Calculated properties

Crystal & Symmetry & Theory & Result \\
\hline
PdIrHf$_2$Si$_2$ & Pmc2$_1$ & PBEsol & mean atomic volume 16 A^3/atom \\
Rb$_3$K$_3$H$_4$Br$_2$ & C2 & BLYP+D3 & electron effective mass m* 0.64 mₑ \\
sodium lanthanum titanate (NaLaTi$_2$O$_6$) & P4/mmm & r2SCAN & mean atomic volume 12 A^3/atom \\
Pd$_2$Ta$_2$GeSi & Pmc2$_1$ & vdW-DF2 & formation energy from the elements -0.2 eV atom⁻¹ \\